According to DFT-r2SCAN, a Cl-on-Se substitution (ClSe) (next to 2 Cu and 2 Rh) in Cu2RhSe4 in P2/m, monoclinic (on 1 of 16 sublattice sites) has a substitution energy of -0.62 eV.
At the DFT-PBEsol level, an As-on-Sb substitution (As_Sb) (3-fold site) in KSb5V3 in P6/mmm, hexagonal (on 1 of 15 sublattice sites) shows a substitution energy of -0.33 eV.
At the DFT-HSE06 level, an Ag-on-Pd substitution (AgPd) in Au5MgPd2 in Pbam, orthorhombic (on 1 of 8 sublattice sites) shows a substitution energy of 0.56 eV.
At the MACE-MPA-0 (machine-learned potential) level, a Ni-on-Pd substitution (NiPd) in BCu2Pd6 in Fm-3m, cubic (on 1 of 24 sublattice sites) shows a substitution energy of 0.39 eV.
At the AM05 level, P substituting for S in ScInS2 in P63/mmc (1 in 16) (remark: doubtful: it includes the strain energy of another functional's geometry) shows a substitution energy of 2.39 eV.
According to DFT-HSE06, a Sr-on-Lu substitution (SrLu) in pyrochlore Lu2O7Sn2 (on 1 of 8 sublattice sites) (remark: doubtful: it includes the strain energy of another functional's geometry) has a substitution energy of 4.88 eV.
According to r²SCAN-L, an Ag-on-Mo substitution (AgMo) in Mo2Si8TiW in P4/mmm, tetragonal (on 1 of 8 sublattice sites) (remark: doubtful: it includes the strain energy of another functional's geometry) has a substitution energy of 4.12 eV.
According to optB88-vdW, an As-on-Se substitution (AsSe) (site 2 of 2) in Mo4SSe2Te5 in Cm, monoclinic (on 1 of 4 sublattice sites) (remark: doubtful: it includes the strain energy of another functional's geometry) has a substitution energy of 1.19 eV.
According to DFT-PBEsol, a Zn-on-Al substitution (ZnAl) (site 5 of 5) in Al5CoCu3Ni in P4mm, tetragonal (on 1 of 20 sublattice sites) has a substitution energy of 0.35 eV.
At the optB88-vdW level, Cu substituting for Pd in Mg5PdZn2 in Fmmm (1 in 4) (remark: doubtful: it includes the strain energy of another functional's geometry) shows a substitution energy of 1.53 eV.
According to DFT-r2SCAN, an In-on-Bi substitution (InBi) in Ag4BiSn in F-43m, cubic (on 1 of 4 sublattice sites) has a substitution energy of -0.23 eV.
According to PET-OMat-S (machine-learned potential), a Zn-on-Si substitution (ZnSi) in ThCr2Si2-type GdIr2Si2 (on 1 of 10 sublattice sites) (remark: not the ground state) has a substitution energy of 1.36 eV.
At the r²SCAN+D3(BJ) level, Ga substituting for B in BN in F-43m (1 in 27) (remark: doubtful: it includes the strain energy of another functional's geometry) shows a substitution energy of 4.85 eV.
At the DFT-r2SCAN level, a Bi-on-Sb substitution (BiSb) in I3SbZn3 in Pm, monoclinic (on 1 of 4 sublattice sites) shows a substitution energy of 0.58 eV.
At the DFT-HSE06 level, an In-on-Hg substitution (InHg) (2-fold site) in ClHg2O in P-1, triclinic (on 1 of 16 sublattice sites) (remark: doubtful: it includes the strain energy of another functional's geometry) shows a substitution energy of -0.58 eV.
According to optB88-vdW, a Bi-on-Si substitution (BiSi) (next to 2 C) in C2Ge3Si4Sn in Cm, monoclinic (on 1 of 12 sublattice sites) (remark: doubtful: it includes the strain energy of another functional's geometry) has a substitution energy of 0.92 eV.